Within HISS, an O vacancy near the interface of amorphous Al2O3 on monolayer MoS2 (interface 2, depth 2.6 Å into a-Al2O3, 3 aluminum neighbors) (remark: one site in one model; shallow levels aren't counted; a nearby site is lower; a lower state of another sort isn't counted; a lower structure may be missing) is found to have a charge state of lowest formation energy for EF at the MoS2 monolayer VBM of 2 e and an equilibrium charge state (EF at the 1L-MoS2 CBM) of 1 e. Within HISS, an interstitial O atom close to the interface of amorphous HfO2 with single-layer MoS2 (0.1 Å into the monolayer MoS2 from interface 2, bonded to 3 Hf at charge +2, bonded to 3 Hf at charge -2) (remark: one site in one model; shallow levels aren't counted; includes a wider rearrangement of the stack; the defect moves or rebonds away from this site; a charge that is stable in HSE06 wasn't tried in r2SCAN; its depth differs with its charge) is found to have a charge state of lowest formation energy for EF at the MoS2 monolayer VBM of 2 e and an equilibrium charge state (EF at the 1L-MoS2 CBM) of -2 e. Within r2SCAN+rVV10, an S vacancy plus F close to the interface between amorphous SiO2 and a MoS2 monolayer (defect depth 1.5 Å from interface 1, host monolayer MoS2) (remark: one site in one model; shallow levels aren't counted) is found to have a charge state of lowest formation energy for EF at the MoS2 monolayer VBM of 1 e and an equilibrium charge state (EF at the 1L-MoS2 CBM) of -1 e.